DFT results

We ran r2SCAN on an N DB with two Si back bonds and one Ga back bond near the Si3N4/Al0.25Ga0.75N interfaces on the polar faces (1.1 Å into the amorphous Si3N4 from interface 1, the metal face, (0001), of Al0.25Ga0.75N against Si3N4) (remark: one site in one model; the same calculation in HSE06 missed its lab check) and found that its trap energy E_T − E_V for the 0/-1 transition, with respect to the Al0.25Ga0.75N valence band is 1.33 eV.

When an N vacancy near the interface of Al2O3 on Al0.25Ga0.75N(0001) (1.5 Å into the Al0.25Ga0.75N from interface 1, the Ga face, (0001), of Al0.25Ga0.75N against Al2O3, at a site bonded to 1 Al + 3 Ga) is calculated with HSE06 (remark: one site in one model; one charge is only metastable; this method missed its lab check), the trap energy E_T − E_V for the -1/-2 transition, with respect to the Al0.25Ga0.75N valence band is 4.29 eV, the thermodynamic transition level (-1/-2), energy below the conduction band edge of Al0.25Ga0.75N is -0.58 eV, the (-1/-2) charge transition level above the VBM of amorphous Al2O3 is 4.51 eV, the E_c − E(-1/-2), amorphous Al2O3 is 0.92 eV, the trap energy E_T − E_V for the -2/-3 transition, with respect to the Al0.25Ga0.75N valence band is 4.29 eV and the thermodynamic transition level (-2/-3), energy below the conduction band edge of Al0.25Ga0.75N is -0.58 eV.